Calculated properties

RbAlS2 (C2/c) / DFT-PBEsol / ε∞ (isotropic average) 3.561 / absorption edge at α = 10 μm⁻¹ 4.344 eV / reflectance at 589 nm 13.10 % / n at 589 nm 2.135 / extinction coefficient at 589 nm 0.000 / n at 193 nm 2.505
Ga5Al2Sb7 (I-4m2) / AK13 (remark: doubtful) / ε∞ (isotropic average) 12.61 / directionally averaged long-wavelength refractive index 3.550
Na2ScSbSeS3 (Pm) / DFT-PBEsol / ε∞ (isotropic average) 8.383 / directionally averaged long-wavelength refractive index 2.895
Mg2ZnV2O8 (C2/m) / DFT-PBEsol / ε∞ (isotropic average) 4.087 / directionally averaged long-wavelength refractive index 2.022
B5P2AsBi2 (P1) / HLE16 / ε∞ (isotropic average) 11.74 / directionally averaged long-wavelength refractive index 3.426
YSc2InN4 (P2/m) / DFT-PBEsol (remark: doubtful) / ε∞ (isotropic average) 10.44 / directionally averaged long-wavelength refractive index 3.231
YScVAsO8 (I-4m2) / DFT-PBEsol / ε∞ (isotropic average) 4.328 / directionally averaged long-wavelength refractive index 2.080 / linear birefringence (e-ray index minus o-ray index) 0.228
SrYAuSe3 (P21/m) / GAM (remark: doubtful) / ε∞ (isotropic average) 7.933 / directionally averaged long-wavelength refractive index 2.817